Within GGA-PBE, Tb2Mn12Si7 [P-6, no. 174] is found to have a unit cell dimension a of 9.674 Å and a lattice parameter c of 3.578 Å.

HfSeTe [P-6m2, no. 187] was studied in rev-vdW-DF2, where its unit cell dimension a equals 3.744 Å, its lattice parameter c equals 13.50 Å, its density equals 7.806 g/cc, its ⟨d_NN⟩ equals 2.799 Å, its minimum first-shell distance around Hf equals 2.722 Å and its maximum distance from Hf to its first-shell neighbors equals 2.876 Å.

Within GGA-PBEsol, PdNi3 [Fm-3m, no. 225] (at 6 GPa) is found to have a unit cell dimension a of 5.665 Å, a density of 10.32 g/cc, a ⟨d_NN⟩ of 2.453 Å, a minimum first-shell distance around Ni of 2.453 Å, a maximum distance from Ni to its first-shell neighbors of 2.453 Å and a volume change of -2.713 %.

Co4B3 [C2/c, no. 15] (-0.5% strain applied along the [100] axis) was studied in GGA-PBEsol, where its unit cell dimension a equals 6.210 Å, its b equals 4.855 Å, its lattice parameter c equals 7.573 Å, its density equals 7.935 g/cc, its ⟨d_NN⟩ equals 1.946 Å and its minimum first-shell distance around Co equals 1.979 Å.

Within GGA-PBE, In2GeSiO7 [Cm] is found to have a unit cell dimension a of 6.721 Å, a b of 8.863 Å, a lattice parameter c of 4.889 Å, a density of 5.168 g/cc, a ⟨d_NN⟩ of 1.775 Å and a lattice angle β of the conventional cell of 102.5 °.

GeSi6C7 [R3m, no. 160] (at 6 GPa) was studied in rev-vdW-DF2, where its unit cell dimension a equals 2.800 Å, its lattice parameter c equals 65.65 Å, its density equals 3.636 g/cc, its ⟨d_NN⟩ equals 1.770 Å, its minimum first-shell distance around Si equals 1.776 Å and its maximum distance from Si to its first-shell neighbors equals 2.358 Å.

Within GGA-PBE, Hf3Ni2Ge3 [Cmcm] is found to have a unit cell dimension a of 3.923 Å, a b of 9.942 Å and a lattice parameter c of 13.25 Å.

Within r²SCAN, Pb3HfTi2O9 [Cmmm, no. 65] (at 4 GPa) is found to have a unit cell dimension a of 5.615 Å, a b of 16.84 Å, a lattice parameter c of 3.993 Å, a density of 9.149 g/cc, a ⟨d_NN⟩ of 2.090 Å and a minimum first-shell distance around Ti of 1.907 Å.

ScGa2AlO6 [Cm, no. 8] was studied in GGA-PBEsol, where its unit cell dimension a equals 10.95 Å, its b equals 3.003 Å, its lattice parameter c equals 6.476 Å, its density equals 4.982 g/cc, its ⟨d_NN⟩ equals 1.900 Å and its lattice angle β of the conventional cell equals 105.7 °.

Na3MnTlIn [C2221] was studied in GGA-PBE, where its unit cell dimension a equals 7.572 Å, its b equals 15.71 Å and its lattice parameter c equals 11.25 Å.

Within LDA, rutile (TiO2) ((110) plane strained biaxially by -3%) is found to have a unit cell dimension a of 4.513 Å, a lattice parameter c of 2.835 Å, a density of 4.597 g/cc, a ⟨d_NN⟩ of 1.894 Å, a minimum first-shell distance around O of 1.880 Å and a maximum distance from O to its first-shell neighbors of 1.964 Å. In the lab, unstrained TiO2 (rutile, P42/mnm) shows a = 4.594, c = 2.962 Å and a density of 4.23 g/cm³.

chalcopyrite MgSiP2 ((001) plane strained biaxially by +1.5%) was studied in GGA-PBE, where its unit cell dimension a equals 5.833 Å, its lattice parameter c equals 10.01 Å, its density equals 2.229 g/cc, its ⟨d_NN⟩ equals 2.345 Å, its minimum first-shell distance around Si equals 2.268 Å and its maximum distance from Si to its first-shell neighbors equals 2.268 Å. In experiments on unstrained MgSiP2 (chalcopyrite, I-42d), a = 5.718 Å (298 K) and the density is 2.3 g/cm³ (298 K, X-ray).

ordered Sn0.75Ge0.25O [Cm, no. 8] was studied in rev-vdW-DF2, where its unit cell dimension a equals 5.024 Å, its b equals 4.623 Å, its lattice parameter c equals 11.83 Å, its density equals 5.957 g/cc, its ⟨d_NN⟩ equals 2.081 Å and its lattice angle β of the conventional cell equals 91.31 °.

Within GGA-PBEsol, FeAu7 [I4/mmm, no. 139] (+2% strain applied along the [110] axis) is found to have a unit cell dimension a of 5.791 Å, a lattice parameter c of 7.909 Å, a density of 17.96 g/cc, a ⟨d_NN⟩ of 2.836 Å, a minimum first-shell distance around Fe of 2.836 Å and a maximum distance from Fe to its first-shell neighbors of 2.896 Å.

Within GGA-PBEsol, CuTiN2 [P63/mmc, no. 194] is found to have a unit cell dimension a of 2.970 Å, a lattice parameter c of 9.860 Å, a density of 6.146 g/cc and a ⟨d_NN⟩ of 2.090 Å.

Ta6AsP5 [P-62m, no. 189] (+2% strain applied along the [0001] axis) was studied in GGA-PBEsol, where its unit cell dimension a equals 5.629 Å, its lattice parameter c equals 6.880 Å, its density equals 11.57 g/cc, its ⟨d_NN⟩ equals 2.525 Å, its minimum first-shell distance around P equals 2.512 Å and its maximum distance from P to its first-shell neighbors equals 2.549 Å.